Calculated properties

[r2SCAN meta-GGA] CePuO5 in C2/c: site-resolved magnetic moment (Pu) = 1.79 μB
[r2SCAN meta-GGA] Sr6IrZn2 in P21/c: site-resolved magnetic moment (Ir) = 0.04 μB, site-resolved magnetic moment (Zn) = 0.07 μB
[r2SCAN meta-GGA] Sc2Fe3Rh intermetallic in P63/mmc: site-resolved magnetic moment (Sc) = -0.58 μB, site-resolved magnetic moment (Fe) = 2.73 μB, site-resolved magnetic moment (Rh) = 0.59 μB
[r2SCAN meta-GGA] cobalt palladium platinum silicide (Co2PdPtSi2) in P4mm: site-resolved magnetic moment (Co) = 0.27 μB